formula; space group; method; remark; energy of mixing ΔE_mix (reference states: Hf2N2O and Zr2N2O, both in space group I4/mmm) [meV atom⁻¹]
HfZrN2O; I4mm; PBEsol; doubtful: it relaxed to a cell whose proportions differ from the given one's by over 8%; 0.614